Calculated properties

optB86b-vdW on r2SCAN geometries gives V solute in cubic OsAl (space group Pm-3m, #221) (chemical potentials bounded by the elemental phases or spontaneous vacancy formation, competing compounds not considered) (remark: the same calculation in r2SCAN missed its lab check; this route is in doubt) a Q (V_Os mechanism, equilibrium, Os-rich, from the most stable site) of 5.12 eV, an activation energy for Al-vacancy-mediated diffusion at equilibrium under Os-rich conditions, referenced to the most stable site of 6.68 eV, an activation energy for Os-vacancy-mediated diffusion at equilibrium under Al-rich conditions, referenced to the most stable site of 2.91 eV and a Q (V_Al mechanism, equilibrium, Al-rich, from the most stable site) of 7.41 eV.